## monoclinic sodium manganese(III) oxide
r2SCAN+U results
bulk modulus K: 105 GPa